First-principles data

At the optB88-vdW//rev-vdW-DF2 level, the reaction Rh(C2H4)2(Cp)* → Rh(cyclo[CCHCHCHCH])(C2H4)2* + H* on Rh(211) precovered with 15.7 H per nm² (1.78 nm² cell) (remark: the same calculation in rev-vdW-DF2 missed its lab check on clean surfaces' barriers; the clean surface was searched harder than the layer; it binds differently on the clean surface; the clean surface's value is doubtful) shows a difference in gas-referenced transition-state energy between the covered and clean surfaces (covered − clean) of 1.97 eV.

At the RPBE//rev-vdW-DF2 level, the reaction RuCp2* → Ru(cyclo[CCHCHCHCH])(Cp)* + H* on Ru(0001) precovered with 1.3 (Cp) per nm² (cell cross-section 1.59 nm^2) (remark: it binds differently on the clean surface) shows a difference in gas-referenced transition-state energy between the covered and clean surfaces (covered − clean) of 0.34 eV.

According to RPBE//rev-vdW-DF2, HCOOH* → CHOH* + O* on Cp-precovered Mo(110) (2.3 Cp/nm²) (cell cross-section 1.75 nm^2) (remark: the barrier may be too high, as the path starts above the reactants' lowest state; the clean surface's cell may differ in width) has a difference in gas-referenced transition-state energy between the covered and clean surfaces (covered − clean) of 0.31 eV.